AlN(10-10), with one NH2 on each top Al and one H on each top N, F atom (in F5W; bonded to W; accepting an H bond from N) of reacted WF6 (split into F5H2NW (with NH2 from the slab, on N) and F (on Al)), coverage 1.08 per nm² by r2SCAN+rVV10 (remark: other products may be lower) -> bond length d(F-W) 1.88 angstrom, H···acceptor distance of the hydrogen bond accepted from N 2.06 angstrom, height along the surface normal, measured from the adsorbate-free slab's topmost heavy atom 0.6 angstrom